First-principles data

r2SCAN meta-GGA run on Ti₄RuAu intermetallic (P4/mmm, no. 123) finished: formation energy = -0.48 eV per atom
GGA-PBEsol run on ordered AuScTe₀.₂₅Se₁.₇₅ (Pm, no. 6) finished: formation energy = -0.88 eV per atom
GGA-PBEsol run on Ge₃Si₂C₃ (Fmm2, no. 42) finished: formation energy = 0.32 eV per atom
r2SCAN meta-GGA run on CsTmS2 (P63/mmc) finished: formation energy = -2.04 eV per atom
GGA-PBEsol run on MnFe₇ intermetallic (I4/mmm, no. 139) finished: formation energy = 0.03 eV per atom
r2SCAN meta-GGA run on magnesium yttrium oxide (Mg₃Y₂O₆) (R3m, no. 160) finished: formation energy = -3.23 eV per atom
HSE06 hybrid DFT run on Zn₈Pb intermetallic (I4/mmm, no. 139) finished: formation energy = 0.10 eV per atom
MS0 run on zirconium vanadium antimonide (ZrVSb) (I4/mmm, no. 139) finished: formation energy = -0.59 eV per atom
SevenNet-0 (machine-learned potential) run on NiAu7 (I4/mmm) (remark: doubtful) finished: formation energy = 0.07 eV per atom
PET-OMat-S (machine-learned potential) run on InGaS2Se (Cm) finished: formation energy = -0.57 eV per atom
r2SCAN meta-GGA run on potassium calcium hafnium oxide (KCaHf₂O₆) (Cmmm, no. 65) finished: formation energy = -3.21 eV per atom
BEEF-vdW run on Mg₄GaPb intermetallic (Fd3̄m, no. 227) (remark: doubtful: it includes the strain energy of another functional's geometry) finished: formation energy = -0.02 eV per atom
GGA-PBEsol run on ScHfLuTi5 (Amm2) finished: formation energy = 0.07 eV per atom
r2SCAN meta-GGA run on CdGeTeO₆ (P312, no. 149) finished: formation energy = -1.49 eV per atom
PET-OMAD-S+D3(BJ) (machine-learned potential) run on ScSiSe3 (P-31m) finished: formation energy = -1.04 eV per atom
HSE06 hybrid DFT run on Ni3Pd (I4/mmm) (remark: doubtful: it includes the strain energy of another functional's geometry) finished: formation energy = -0.11 eV per atom